First-principles data

When C12H18Au2CuN6 [#4] is calculated with r2SCAN+rVV10, the bulk elastic modulus is 12 GPa. We ran DFT (r2SCAN) on GaZr3N2 [P63/mmc] and found that its bulk elastic modulus is 181 GPa. We ran DFT (r2SCAN) on ZrAgInAl [#47] and found that its bulk elastic modulus is 105 GPa. When SrRuIrO6 [#149] is calculated with DFT (r2SCAN), the bulk elastic modulus is 102 GPa.